First-principles data

Crystal  System  Method  d(H–C) at the defect [Å]
diamond (C)  Sn_C-Hᵢ associate, charge +1, nearly C3v symmetry  PBEsol at r2SCAN's lattice  1.060